DFT results

HfAu₄Zn in Cmmm
functional: HSE03
V/N: 17.6 Å³ per atom